Calculated properties

Ag2 O4 Si1 Zn1 (#7); B1WC; computed widest gap in the density of states around EF 1.986 eV; computed gap between the highest occupied and lowest unoccupied levels 1.986 eV
P1 Rh5 Zr1 (#123), V_Rh^{×} (12-fold site), supercell of 28 atoms; r²SCAN; mean outward NN displacement Δr around the defect 0.005 Å; maximum host-atom displacement Δr_max 0.035 Å
C2 N1 Ti6 (#136); HSE (remark: doubtful: it includes the strain energy of another functional's geometry); enthalpy of formation -1.01 eV per atom
C1 Ge4 Si1 (#119), Sb_Ge (next to 2 C and 2 Ge), 1 out of 20; HISS; near-Fermi-level density of states (DOS, window half-width ≈ 0.4 eV) 0.087 states/eV per atom
Ag1 Bi2 F1 O3(010) slab (#11), 7.1 Å thick film; HSE; ionization potential 5.98 eV
Ag1 Cl6 Fr2 Sc1 (#225); HSE; computed VBM–CBM gap 4.95 eV
Cu3 Pd1 (#194), N_i^{×}, supercell of 24 atoms; GGA-PBEsol; near-Fermi-level density of states (DOS, window half-width ≈ 0.4 eV) 0.346 states/eV per atom
B1 Ni2 Pt1 (#63); GGA-PBEsol; Debye temperature (elastic) 352.4 K
C1 N3 Nb2 Ti2 (#12), O_N (next to 3 Nb and 3 Ti), dopant: O, 16.7%; vdW-DF2; near-Fermi-level density of states (DOS, window half-width ≈ 0.4 eV) 0.375 states/eV per atom
B2 RhIn, Mg_In, 1 out of 16; r²SCAN; lattice parameter along the a axis 3.197 Å; doped-site bond distance d_avg, averaged over the 8 nearest neighbours 2.782 Å; relative change in mean atomic volume -0.633 %
Mg3 S2 Se1(010) slab (#9), 18.3 Å thick film; GGA-PBEsol; γ_surf 0.57 J/m^2
CsAlCl4 (Pnma), (100) surface, 11.6 Å film; DFT-LDA; ionization potential 7.24 eV
Ag5 Pd2(001) slab (#15), 11.0 Å thick film; r2SCAN+SOC; work function Φ 4.28 eV
Cu1 Fe3 Sc2(10-10) slab (#194), 8.3 Å thick film; GGA-PBEsol; γ_surf 2.08 J/m^2
Mn1 Sb1 Ti1(11-20) slab (#194), 9.0 Å thick film; GGA-PBEsol (remark: doubtful); mean nearest-neighbour (NN) spacing 2.627 Å; vertical distance between the film's topmost and bottommost nuclei 7.269 Å; minimum distance between any two atoms 2.538 Å
Ge2 Sn3 (#8); mBEEF; near-Fermi-level density of states (DOS, window half-width ≈ 0.4 eV) 0.080 states/eV per atom
Mn3Si (Fm-3m), Sn substituting for Mn (next to 8 Mn), 1 in 24; GGA-PBEsol (remark: doubtful); substitutional energy 2.47 eV
Cd1 Mg3 O6 Zn2 (#21), Mg_i^{×}, 24-atom simulation cell, with respect to the elemental phases; r2SCAN+D3(BJ); E_form 2.28 eV
Mg1 Pt3 Si1 Zn1 (#160); HSE; computed VBM–CBM gap 0.00 eV
In2 Sn1 Ti5 (#139); r²SCAN; lattice parameter along the a axis 4.161 Å; cell parameter along the c axis 17.05 Å
Ca1 Cu2 P2 (#129); GGA-PBEsol; near-Fermi-level density of states (DOS, window half-width ≈ 0.4 eV) 0.289 states/eV per atom
akimotoite (MgSiO3); DD-r2SCANH; computed widest gap in the density of states around EF 10.24 eV; computed gap between the highest occupied and lowest unoccupied levels 10.24 eV [experiment: MgSiO3 (enstatite, Pbca): band gap = 8.8 eV (300 K, normal-incidence specular reflectance)]
Ga5 Sn1 Ti4 (#83); HSEsol; near-Fermi-level density of states (DOS, window half-width ≈ 0.2 eV) 0.297 states/eV per atom
Ca1 Cu2 Mg1 P2 (#164), Ca_i^{×}, 24-atom simulation cell, with respect to the elemental phases; GGA-PBEsol; E_form 2.27 eV
Fe1 Ir1 Si2 Y1 (#119), Al_Fe, 1 out of 5; HSE; near-Fermi-level density of states (DOS, window half-width ≈ 0.4 eV) 0.286 states/eV per atom
Ta3WTi2C6 (P-1), neutral Ta-on-Ti antisite, 24-atom cell, from the pure elements; HSE (remark: doubtful: it includes the strain energy of another functional's geometry); E_form 0.63 eV
Mn1 Se4 Ti1 (#12), 2D sheet, 1 layer thick; HSE; computed VBM–CBM gap 0.00 eV
LaYSeS (R3m), (11-20) surface, 16.1 Å film; mBEEF (remark: doubtful: it includes the strain energy of another functional's geometry); γ_surf 0.93 J/m^2
Al1 Co2 Si2 (#164), Sn_Co, 1 out of 12; MACE-MPA-0 (machine-learned potential); substitutional energy 4.21 eV
Zn2SiO4-II, Na_Si, 1 out of 6; HSE (remark: doubtful: it includes the strain energy of another functional's geometry); substitutional energy 11.88 eV
Ag1 La1 S2 Sr1 Te1 (#63), S_Ag^{×}, supercell of 36 atoms; vdW-DF-C09 (remark: doubtful); cell spin magnetic moment 0.328 Bohr magnetons; maximum spin magnetic moment on a single atom 0.089 Bohr magnetons
HfZr3Pd2 (P4mm), (110) surface, 7.0 Å film; GGA-PBEsol; γ_surf 1.98 J/m^2